Simulation summary

2H-cadmium iodide was studied in rev-vdW-DF2, where its density equals 5.63 g/cm³. When it is measured, the density is 5.67 g/cm³ (α (C6)). NiSb2 (nickel diantimonide) (Pnnm) was studied in DFT (r2SCAN), where its density equals 7.92 g/cm³, its energy above competing phases equals -22 meV/atom, its cohesive energy equals 3.44 eV/atom and its states at Fermi level equals 0.42 per eV per atom. In the lab, it shows a density of 8 g/cm³ (nisbite, calculated from X-ray cell).